{"formula": "N2H4* decomposition to 2 NH2* on the (321) surface of molybdenum already carrying 2.4 cyclopentadienyl (Cp) groups per square nanometer", "case": "1.67 nm² cell", "xc": "rev-vdW-DF2", "remark": "the layer has a lower arrangement that the search missed", "N···N distance in the TS, breaking bond [angstrom]": 1.82, "imaginary frequency of the transition state (magnitude, rigid slab) [cm^-1]": 550, "net Bader charge of the adsorbate at the transition state [e]": -0.31, "ΔZPE‡ (forward) [eV]": -0.10}
{"formula": "the reaction N2O* → NO* + N* on Ru(0001) precovered with 2.9 tmm per nm²", "case": "1.02 nm² cell, tmm: trimethylenemethane", "xc": "rev-vdW-DF2", "N···N distance in the TS, breaking bond [angstrom]": 1.72, "imaginary frequency of the transition state (magnitude, rigid slab) [cm^-1]": 312, "net Bader charge of the adsorbate at the transition state [e]": -1.33, "ΔZPE‡ (forward) [eV]": -0.02}